DFT results

CuMg$_2$AlS$_4$ (I$\bar{4}$2m) was studied in r²SCAN, where its highest Γ-point phonon frequency of the simulation cell equals 424.9 1/cm.
Within r²SCAN, CaTiO$_3$ (R3c) is found to have a highest Γ-point phonon frequency of the simulation cell of 830.4 1/cm.
Within HSE, Sr3GeO (Imma) is found to have a highest Γ-point phonon frequency of the simulation cell of 342.8 1/cm.
CsKRbIrH$_6$ (F$\bar{4}$3m) was studied in r2SCAN+D3(BJ)-ATM, where its highest Γ-point phonon frequency of the simulation cell equals 2089 1/cm.
PdNiAs (P$\bar{6}$2m) was studied in PET-OMat-S (machine-learned potential), where its highest Γ-point phonon frequency of the simulation cell equals 235.8 1/cm.
CdAlInO$_4$ (Imma) was studied in r²SCAN, where its highest Γ-point phonon frequency of the simulation cell equals 672.0 1/cm and its CdAl$_2$O$_4$–CdIn$_2$O$_4$ mixing energy (Fd$\bar{3}$m endmembers as reference) equals 33.87 meV per atom.
MnZn$_3$Te$_4$ (P$\bar{4}$2m) (under biaxial strain of +1.6% in the (110) plane, other dimensions fixed) was studied in PET-OMat-S+D3(BJ) (machine-learned potential), where its highest Γ-point phonon frequency of the simulation cell equals 206.9 1/cm, its strain energy equals 5.187 meV per atom and its mean biaxial stress (tension positive) equals 1.707 GPa.
Within HSE, KCaI$_3$ (R$\bar{3}$) is found to have a highest Γ-point phonon frequency of the simulation cell of 187.6 1/cm.
Within GGA-PBEsol, Ba$_2$ZrSnO$_6$ (Fm$\bar{3}$m) is found to have a highest Γ-point phonon frequency of the simulation cell of 771.5 1/cm.
CaMgGe (P4/nmm) was studied in MACE-MPA-0 (machine-learned potential), where its highest Γ-point phonon frequency of the simulation cell equals 277.9 1/cm.
Within GGA-PBEsol, ZrS$_2$ (P2$_1$/c) is found to have a highest Γ-point phonon frequency of the simulation cell of 395.5 1/cm.
ZrAl$_2$ (P6/mmm) was studied in SevenNet-0 (machine-learned potential), where its highest Γ-point phonon frequency of the simulation cell equals 336.6 1/cm.